Calculated properties

Crystal	Space group	Method	Shear modulus μ [GPa]	Young's modulus [GPa]
Cs2WO2Cl2F2	Imm2	r2SCAN meta-GGA	6	15
ScNb4C4N	P4/nmm	r2SCAN meta-GGA	207	502
SrSn2As2	R-3m	r2SCAN meta-GGA	33	79
Mg8TiSn7N16	R-3m	r2SCAN meta-GGA	131	317
TaNbRe2	Fm-3m	r2SCAN meta-GGA	148	380
Ba4Sr4PbFe4Hf2O16Br6	P-4m2	r2SCAN+U	28	71
Mo3N2	R-3m	DFT (PBEsol)	166	430
GaAl3As4	P-43m	r2SCAN meta-GGA	45	113
BaPbLa2Ga2O8	P2_1	r2SCAN meta-GGA	46	119
ScHf2Ir2PtSnBiTe	Imm2	r2SCAN meta-GGA	64	167
Mg3P2	Ia-3	r2SCAN meta-GGA	36	90
Ca2Zr3C2O3	R-3m	r2SCAN meta-GGA	111	273